DFT results

Within WC, GaAlMn₆C₂ in Fm3̄m (without spin polarization) is found to have a density of states within about 0.2 eV of the Fermi level of 1.824 states/eV per atom. Within DFT-PBEsol, LaMg₂Te₃F in P6̄m2 (+2.4% (0001) biaxial strain, out-of-plane dimension fixed) is found to have a static permittivity of 23.1.